{"compound": "In₅Al₃As₈", "space_group": "R3m", "system": "S substituting for As (S_As) (site 3 of 8), 1/24 substitution", "method": "r2SCAN", "lattice parameter a [Å]": 4.207, "unit-cell parameter c [Å]": 82.45, "average distance from the impurity site to the 4 nearest atoms [Å]": 2.578, "volumetric strain based on volume per atom [%]": 0.198}
{"compound": "P₄N₆O", "space_group": "Pnnm", "method": "r2SCAN+D3(BJ)-ATM", "calculated minimum direct band gap [eV]": 5.460}
{"compound": "Sc₂HfB₆", "space_group": "P6/mmm", "system": "neutral Sc vacancy (V_Sc), 27-atom host supercell", "method": "mBEEF", "electronic density of states near the Fermi level (within about 0.4 eV) [states/eV per atom]": 0.220}
{"compound": "LaGa₆", "space_group": "P4/nbm", "system": "Ge substituting for Ga (Ge_Ga) (5-fold site), 1/24 substitution", "method": "PBEsol", "remark": "doubtful", "substitution energy E_sub [eV]": 0.04}